Computed values

Calculations on NaCrP2S7 in C2 (+2.4% biaxial strain in the (001) plane) with PBE0 yield a magnetic moment of 0.27 μB per atom.
Calculations on NaH in Fm-3m with PBE+D3 yield a mean electronic relative permittivity of 3.140, a long-wavelength refractive index (mean over directions) of 1.772 and a birefringence (extraordinary less ordinary index) of 0.000. When it is measured, the refractive index is 1.47 (at 589 nm, 298 K).
Calculations on Al6N5As in Cm, monoclinic with GGA-PBEsol yield a volume of 12.0 Å³ per atom.
With r²SCAN, we obtain for MgZn4O5 in I-4m2, tetragonal a lattice constant a of 3.228 Å, a lattice constant c of 22.75 Å, a density of 5.126 g/cm³, a mean distance to the nearest neighbour of 1.972 Å, a shortest distance from O to its first shell of neighbours of 1.961 Å and a longest distance from O to its first shell of neighbours of 1.981 Å.
Calculations on Sb in Pm-3m with PBE+D3(BJ) yield a density of states within about 0.4 eV of the Fermi level of 0.516 states/eV per atom.
Calculations on NbNBr in Pmn21, orthorhombic (using the NbNCl cell parameters) with DFT-LDA yield a calculated band gap of 0.00 eV.
Calculations on YAgTe2 in P-421m, tetragonal (ε_[110] = +1%, uniaxial) with WC yield a calculated smallest direct gap of 0.851 eV.
With r²SCAN0, we obtain for cubic Rb2SnI6 a calculated smallest direct gap of 1.679 eV.
With r²SCAN, we obtain for HfTi3O8 in Pmmm (+1.6% uniaxial strain along [010]) a longest distance from Ti to its first shell of neighbours of 2.044 Å and a mean transverse strain of -0.224 %.
With GFN1-xTB (tight binding), we obtain for Ga2PAs in P3m1, trigonal (17% unlike-species pairs, P3m1 ordering) an energy relative to the P3m1 order with 33% unlike pairs of 2.338 meV/atom.
Calculations on PbTiO2S in P4/mmm, tetragonal with mBJ yield a calculated smallest direct gap of 0.515 eV.
With PW91, we obtain for SnSi5C6 in P3m1 (at 6 GPa) an electron effective mass of 0.42 electron masses.
Calculations on LaIn3 in Pm-3m, cubic with GGA-PBEsol (remark: doubtful) yield a density of states within about 0.2 eV of the Fermi level of 0.564 states/eV per atom and a mean Fermi velocity of 4.854 10⁵ m/s.
Calculations on SbB7N8 in Imm2, orthorhombic with GFN1-xTB (tight binding) yield a density of states within about 0.4 eV of the Fermi level of 0.175 states/eV per atom.
With GGA-PBEsol, we obtain for In2SiGeO7 in Cm, monoclinic (using the Y2SiGeO7 cell parameters) a calculated band gap of 1.74 eV.
With r²SCAN, we obtain for antifluorite K2Se (+1.5% equibiaxial strain in (001)) an electron effective mass of 0.34 electron masses.